{"formula": "La6As3SeS2", "sg": "C2/m", "xc": "r2SCAN+rVV10", "plasma frequency [eV]": 3.97, "rms Fermi velocity [×10⁵ m/s]": 6.78, "resistivity times mean free path [×10⁻¹⁶ Ω m²]": 21.9, "lowest plasma frequency [eV]": 3.81, "highest plasma frequency [eV]": 4.22, "resistivity times mean free path along best axis [×10⁻¹⁶ Ω m²]": 19.8}
{"formula": "C₁₄H₁₂O₈Zn₂", "sg": "No. 88", "xc": "r2SCAN+rVV10", "computed least direct gap [eV]": 4.84}
{"formula": "Cs₂MgZn₂Se₄ (cesium magnesium zinc selenide)", "sg": "No. 12", "xc": "r2SCAN+rVV10", "hole mass (at 15° from [10−1]) [m_e]": 0.70, "hole mass (along b) [m_e]": 1.4, "hole mass (at 21° from [101]) [m_e]": 2.0}
{"formula": "Y6Si2AsTe3", "sg": "C2/m", "xc": "r2SCAN+rVV10", "band centre from the Fermi level (filled shells, As 4p) [eV]": -3.03, "electrons per atom (filled shells, Te 5s)": 1.6, "band centre from the Fermi level (filled shells, Te 5s) [eV]": -12.18, "electrons per atom (filled shells, Te 5p)": 4.6, "band centre from the Fermi level (filled shells, Te 5p) [eV]": -3.81}
{"formula": "Zr₄GeC₂", "sg": "No. 63", "xc": "r2SCAN", "reflectance (450 nm) [%]": 44, "reflectance (550 nm) [%]": 45, "reflectance (633 nm) [%]": 43, "reflectance (650 nm) [%]": 43}
{"formula": "intermetallic SrMgPdGa", "sg": "No. 160", "xc": "r2SCAN", "nearest neighbours (Mg–Pd) [Å]": 2.64, "nearest neighbours (Mg–Ga) [Å]": 2.73, "nearest neighbours (Sr–Pd) [Å]": 3.01}
{"formula": "La₂IrS (lanthanum iridium sulfide)", "sg": "No. 166", "xc": "r2SCAN+rVV10", "states at the Fermi level per eV per atom of its element (La 5d)": 0.77, "states at the Fermi level per eV per atom of its element (La 4f)": 0.078, "states at the Fermi level per eV per atom of its element (Ir 5d)": 0.081, "states at the Fermi level per eV per atom of its element (S 3p)": 0.16}
{"formula": "La3Ir3Sb4", "sg": "I-43d", "xc": "r2SCAN", "permittivity at 633 nm (ε1)": 3.5, "permittivity at 633 nm (ε2)": 9.3}
{"formula": "intermetallic Ni₄CuZn₃", "sg": "No. 166", "xc": "r2SCAN", "mean interband ε2 from 800 to 2500 nm": 32}
{"formula": "intermetallic La₂MgIr₃Al₄", "sg": "No. 115", "xc": "r2SCAN", "interband ε2 (0.5 eV)": 81, "interband ε2 (0.75 eV)": 55, "interband ε2 (1 eV)": 30, "interband ε2 (1.25 eV)": 28, "interband ε2 (1.5 eV)": 20, "interband ε2 (2 eV)": 17}
{"formula": "Ag5Sb3", "sg": "Cmmm", "xc": "r2SCAN", "volume [Å³ per atom]": 21.1}
{"formula": "intermetallic Zr₂Fe₃Ru", "sg": "No. 194", "xc": "r2SCAN", "interband ε2 (3 eV)": 18, "interband ε2 (5 eV)": 11}